With HSE06, we obtain for orthorhombic PbSi3CGe3 (space group Pmm2, #25) (remark: doubtful) a calculated VBM–CBM gap of 0.35 eV.

Calculations on tetragonal ScPtPd2 (space group P4/mmm, #123) (pressure: 10 GPa) with PBEsol yield a frequency of the lowest Γ-point optical mode (negative values denote imaginary frequencies) of 144.2 cm⁻¹.

Calculations on cubic Laves phase NbCr2 with r2SCAN yield a frequency of the lowest Γ-point optical mode (negative values denote imaginary frequencies) of 197.8 cm⁻¹.

Calculations on monoclinic HfZrV10 (space group C2/m, #12) (-1.6% (001) biaxial strain) with TM yield an electronic density of states near the Fermi level (within about 0.4 eV) of 1.629 states/eV per atom.